DFT results

| Formula | Case | Theory | Remark | Result |
|---|---|---|---|---|
| CH<sub>3</sub>C(CH<sub>2</sub>)CH<sub>3</sub>(ads) on Si-terminated MoSi<sub>2</sub>(112), tetragonal phase | - | optB88-vdW//rev-vdW-DF2 | the same calculation in rev-vdW-DF2 missed its lab check on binding energies | harmonic ΔG<sub>ads</sub> at 200 °C, 10 Pa 0.18 eV; harmonic ΔG<sub>ads</sub> at 300 °C, 10 Pa 0.45 eV; harmonic ΔG<sub>ads</sub> at 400 °C, 10 Pa 0.73 eV |
| 103° asymmetrical (2 -1 2)/(1 3 -4) grain boundary of RhSi (MnP structure) | - | r²SCAN + Landauer transport | this method missed its lab check on pure metals' clean boundaries; may not be converged | RA 5.36 fΩ m²; mean probability of electron backscattering into the (2 -1 2) grain for incidence from that grain 57.9 %; mean probability of electron backscattering into the (1 3 -4) grain for incidence from that grain 68.0 %; areal Landauer conductance 0.1175 ×10¹⁵ S/m² |
| the reaction MoI* → Mo* + I* on Si-terminated Mo3Si(110) | - | r²SCAN+rVV10//rev-vdW-DF2 | the same calculation in rev-vdW-DF2 missed its lab check | activation energy from the adsorbed reactant 0.95 eV |
| ZrN(100)-supported Ti_2 cluster (bare support) | most stable flat-lying geometry | r²SCAN+rVV10 | - | closest Ti···Ti contact within the cluster 2.61 Å; shortest distance to a surface N atom 1.94 Å; sum of the Bader charges of the cluster atoms 0.46 e; net spin magnetisation of the cluster by Hirshfeld partitioning 1.8 μ_B; metal–support adhesion energy of the whole cluster, with the free cluster held in its adsorbed shape (positive if bound) 5.93 eV |
| the reaction Ru(s) + SiH4(g) → RuSi(s) + 2 H2(g) | - | r²SCAN+rVV10//rev-vdW-DF2 | not checked against measurements | ΔE<sub>el</sub> for the reaction -1.50 eV; ΔG at 200 °C with each gas at 1 bar -2.02 eV; ΔG at 300 °C with each gas at 1 bar -2.12 eV; ΔG at 400 °C with each gas at 1 bar -2.22 eV |
| H + SiBr<sub>4</sub> → HBr + SiBr<sub>3</sub> (abstraction, gas phase) | - | PBE0-D3(BJ)//ωB97X-D3(BJ) | - | ΔH<sub>r</sub>(T = 298 K) 3.0 kJ/mol |
| Si0.5Ge0.5(100)-(2×1), with one H on each dimer atom, after replacing 4.9 H per nm² by Br | 1.23 nm² cell | r²SCAN+rVV10 | one random arrangement of the alloy | mean Bader charge before modification of surface Ge bonded to 1 Br of the added atoms 0.19 e; avg. Bader partial charge, surface Ge carrying 1 added Br, after modification 0.30 e; mean length of the intact back bonds to Ge, Si before the modification (surface Ge bonded to 1 Br of the added atoms) 2.439 Å; mean length of the intact back bonds to Ge, Si after the modification (surface Ge bonded to 1 Br of the added atoms) 2.451 Å |
| Si_Al defect in the topmost plane of the Al-terminated (100) surface of NiAl | - | BEEF-vdW on rescaled rev-vdW-DF2 geometries | the same calculation in rev-vdW-DF2 missed its lab check on pure metals; the clean slab may be magnetic | Si_Al defect formation energy with chemical potentials from solid Si and solid Al 0.32 eV |
| the gas-phase dissociation Ni(C2H4)(CO) → Ni(CO) + C2H4 | - | r²SCAN-D4//ωB97X-D3(BJ) | not checked against measurements | bond dissociation energy at 0 K 2.00 eV |
| β-Si<sub>3</sub>N<sub>4</sub>(0001) slab carrying 6.0 OH and 6.0 NH surface groups per nm² | reaction N-H* + Hf(NMe2)4 → N-Hf(NMe2)3* + HNMe2 (Hf(NMe2)4 = tetrakis(dimethylamido)hafnium), A = 1.50 nm², P = 10 Pa | transition-state theory on optB88-vdW//r²SCAN+rVV10 | r2SCAN+rVV10 missed its lab check on sticking probabilities; an upper limit; from a constrained structure, not a true saddle; the slab has a lower form; with estimated vibrations | log10[k(250 °C)/s⁻¹] for the adsorbed precursor state reacting 7.3 |
| a-InZnO (In:Zn = 1:3) | Zn atom (bonded to 3 O and 1 H; to 4 O without the defect; 1.70 Å from the defect) at an O vacancy holding two H (charge +2; as one H on metal and a hydroxyl; the missing O was bonded to 1 In and 3 Zn; nearest metals Zn at 1.9 Å, Zn at 1.9 Å, In at 2.4 Å, Zn at 2.5 Å and Zn at 3.0 Å) | r²SCAN | such values missed their lab check; a learned potential made the glass | ⁶⁷Zn NMR quadrupolar coupling parameter C_Q -12.1 MHz; quadrupolar asymmetry 0.72 |
| Ti(NH)Br* → TiBr* + NH* on N/Ti-terminated TiN(100) | - | r²SCAN+rVV10//rev-vdW-DF2 | the same calculation in rev-vdW-DF2 missed its lab check; the saddle has no imaginary mode on a rigid slab | activation energy from the adsorbed reactant 2.64 eV |
| amorphous InGaZnO4 of low density (5.53 g/cm³) | In atom (bonded to 4 O and 1 H; to 5 O without the defect; 2.18 Å from the defect) at an O vacancy holding one H (charge +1; as H on metal; the missing O was bonded to 1 In and 2 Ga; nearest metals Ga at 1.8 Å, Ga at 1.8 Å, In at 2.2 Å, Zn at 3.4 Å and In at 3.4 Å) | r²SCAN | not checked against measurements; a learned potential made the glass; without the cell's charged background, about 0.2 eV higher per unit of positive charge; with the core hole its sign may differ | initial-state ΔBE(In 1s) vs. the In mean in the defect-free film 0.94 eV; initial-state contribution to the In 1s binding energy shift, referenced to the same atom with no defect present 0.54 eV |
| polar orthorhombic (Pca21) Hf0.5Zr0.5O2 with Sr on 3.12% of the cation sites and compensating vacancies on 1.56% of the O sites | (001) film at -3% biaxial strain, one quasi-random Zr16Hf15SrO63 cell | r²SCAN+rVV10 | - | CN_eff(O) 3.4; average bond length l<sub>av</sub> of O 2.112 Å |
| reaction Ti(N(CH3)2)2* → Ti(CH3NCH2)(N(CH3)2)* + H* on Si-terminated C54-TiSi2(111) | - | RPBE//rev-vdW-DF2 | this method puts whole depositions too far uphill | ΔE<sub>rxn</sub> (species adsorbed separately) 0.56 eV |
| planar-constrained hexagonal h-Ga<sub>0.75</sub>Sc<sub>0.25</sub>N with 4.17% of the cations replaced by In | zero external stress, random alloy modelled by one Ga<sub>34</sub>Sc<sub>12</sub>In<sub>2</sub>N<sub>48</sub> SQS | r²SCAN+rVV10 | - | average AIM (Bader) charge of Ga 1.68 e; average AIM (Bader) charge of Sc 1.90 e; average AIM (Bader) charge of In 1.64 e; average AIM (Bader) charge of N -1.73 e |